Computed values

Compound	Symmetry	System	Method	Remark	Result
α-Al2O3	R-3c	Si on Al's site next to Y on Al's site, charge 0, spin 1/2, about C3 symmetry	HSE06	this charge is never the stable one	net spin on all the Al atoms 0.02 electrons; net spin on all the O atoms 0.44 electrons; net spin on all the Si atoms 0.48 electrons; net spin on all the Y atoms 0.06 electrons
w-aluminum nitride	-	complex of Al-site B and Al-site Mg, q = 0, S = 1/2, approximate Cs symmetry	r2SCAN on HSE06 geometries	-	net spin on all the Al atoms 0.01 electrons; net spin on all the B atoms 0.00 electrons; net spin on all the Mg atoms 0.00 electrons; net spin on all the N atoms 1.00 electrons